| Crystal | Method | Remark | Effective work function [eV] |
|---|---|---|---|
| Ba₃Bi gate on a-HfO₂ | r2SCAN | a learned potential made the glass; this method failed a lab check: effective work function on HfO₂ | 3.213 |
| crystalline Hf3WN4 on amorphous HfO2 with 4.5 O/nm² between them | r2SCAN | a learned potential made the glass; this method failed its lab check | 4.096 |
| AlSi gate on a-HfO₂ | r2SCAN | a learned potential made the glass; this method failed a lab check: effective work function on HfO₂ | 3.392 |
| NiSi gate on a-HfSiO₄ | r2SCAN | a learned potential made the glass; this method failed a lab check: effective work function on HfO₂ | 4.359 |
| GaNi gate on a-HfO₂ | r2SCAN | a learned potential made the glass; this method failed a lab check: effective work function on HfO₂ | 4.084 |
| Ni₃Cd gate on a-HfO₂ | r2SCAN | a learned potential made the glass; this method failed a lab check: effective work function on HfO₂ | 3.963 |
| crystalline Ta₃Mo gate on a-Al₂O₃ | r2SCAN | a learned potential made the glass; this method failed its lab check | 4.126 |
| crystalline Ta₃Sc gate on a-ZrO₂, interfacial oxygen 4.5 nm⁻² | r2SCAN | a learned potential made the glass; this method failed its lab check | 3.627 |
| SrTi gate on a-ZrO₂ | r2SCAN | a learned potential made the glass; this method failed a lab check: effective work function on HfO₂ | 3.554 |
| crystalline W3ScN4 on amorphous HfO2 with 4.5 O/nm² between them | r2SCAN | a learned potential made the glass; this method failed its lab check | 4.515 |
| crystalline MoTa on amorphous ZrO2 with 7 O/nm² between them | r2SCAN | a learned potential made the glass; this method failed its lab check | 4.138 |
| crystalline MoZrN₂ gate on a-Al₂O₃, interfacial oxygen 4.5 nm⁻² | r2SCAN | a learned potential made the glass; this method failed its lab check | 4.836 |